DFT results

Co3 Y1 (C2/m), neutral interstitial N atom, 36-atom simulation cell by r²SCAN => density of electronic states g(E) within roughly 0.4 eV on either side of the Fermi level 0.851 states/eV per atom, DOS spin polarization near E<sub>F</sub> -52.48 %, net μ<sub>spin</sub> per cell 36.8 μB, maximum spin magnetic moment on a single atom 1.874 μB
Al1 Cr1 La6 O2 (Fm-3m) by WC (remark: doubtful: it includes the strain energy of another functional's geometry) => La<sub>3</sub>AlO–La<sub>3</sub>CrO mixing energy (Pm-3m endmembers as reference) 14.28 meV atom⁻¹